{"compound": "Co(acac)2/HCOOH thermal ALD process for Co on Co(0001)", "system": "doses: 10 Pa for 2 s then 100 Pa for 10 s, with 5 s purges, acac: acetylacetonate", "method": "a mean-field microkinetic model on rev-vdW-DF2 (worse than guessing on published processes)", "remark": "this model missed its lab check; may miss an oxide, with no Hubbard U; the model has no sink for the precursor's carbon, so any that stays limits growth; saturation is unsure, as dense layers rebuild the surface; self-limited growth, with solid C favoured", "net areal density of Co atoms added per cycle at 300 °C [atoms/nm²]": 2.1}
{"compound": "single W adatom on Ru(0001) with Ti in a quarter of its top layer", "method": "transition-state theory on r2SCAN+rVV10", "remark": "not checked against measurements; the added element's arrangement is assumed", "hop frequency per pathway in the easiest direction at 25 °C [s⁻¹]": 5.6e-19, "hop frequency per pathway in the easiest direction at 100 °C [s⁻¹]": 8.5e-13, "hop frequency per pathway in the easiest direction at 250 °C [s⁻¹]": 9.4e-06, "hop frequency per pathway in the easiest direction at 400 °C [s⁻¹]": 0.076}
{"compound": "Si(100)-(2×1), with one H on each dimer atom", "system": "band of the skeletal bend at C bonded to three C and Ru (the higher in wavenumber of 2 such; 2 modes per cell) at the reacting site after the step Si-H* + Ru(EtCp)(dmpd) → Si-Ru(EtCp)* + Hdmpd (dmpd = 2,4-dimethylpentadienyl), 1.2 nm² cell", "method": "DFT (PBEsol)", "remark": "not checked against measurements; the product may have lower forms; rough, from few k-points", "IR intensity per cell summed over both in-plane directions [km/mol]": 110}
{"compound": "Co at the Σ3(111)[1-10] coherent twin boundary in fcc Rh", "system": "on Rh sites, solute coverage 1.33 atoms/nm²", "method": "PBEsol + Landauer transport", "remark": "the same calculation in r2SCAN missed its lab check on pure metals' clean boundaries; what a magnetic solute adds depends strongly on the functional; may not be converged", "increase in resistance-area product over the clean boundary [fΩ m²]": 0.0334, "resistance–area product (RA) [fΩ m²]": 0.111, "mean electron reflection probability [%]": 19.7, "areal Landauer conductance [×10¹⁵ S/m²]": 1.767}
{"compound": "(11-20) face of 4H-SiC, initially bare, after uptake of 7.5 S per square nanometre", "system": "surface unit cell of 1.07 nm²", "method": "rev-vdW-DF2//r2SCAN+rVV10", "remark": "r2SCAN+rVV10 missed its lab check on level shifts", "modification-induced vacuum level shift, measured against the potential deep inside the slab [eV]": 0.21}
{"compound": "cubic AlRh", "space_group": "Pm-3m", "system": "W randomly substituted for Rh, Rh-site fraction 12%, overall site fraction 6.1/100, no phonons, direction-averaged", "method": "r2SCAN + Kubo-Greenwood on PBEsol geometries", "electrical resistivity in the T → 0 limit [μΩ·cm]": 136, "residual electrical resistivity normalized by defect concentration [μΩ cm per % of sites]": 22}
{"compound": "α-cristobalite SiO2(101) with surface Si-H at 4.9 per square nanometre", "system": "C atom (in C5H9O2; bonded to 3 H and C; one of 2 alike) of reacted acetylacetone (enol) (turned into C5H9O2 (with H from the slab, on Si)), surface coverage 0.61 nm⁻²", "method": "r2SCAN ΔSCF on r2SCAN+rVV10 geometries", "remark": "its lab check passed, but had no case like this; other products may be lower", "C 1s core ionization energy (relative to the vacuum level of the surface with no adsorbate, calibrated using one experimental peak) [eV]": 290.02}
{"compound": "θ-Al2O3", "system": "Ga–Si complex (Ga(Al)–Si(Al)), charge 0, spin 1/2, on the Al site with 4 O at a mean 1.77 Å and the Al site with 4 O at a mean 1.77 Å, about C1 symmetry, nucleus: Si with 4 O at 1.66 to 1.72 Å, part of the defect and with the most spin", "method": "r2SCAN on HSE06 geometries", "remark": "this charge is never the stable one; the isotropic part lacks core polarization", "²⁹Si a_iso [MHz]": -351, "anisotropic HF interaction constant b for ²⁹Si (defined by A∥ = a + 2b) [MHz]": -23.7}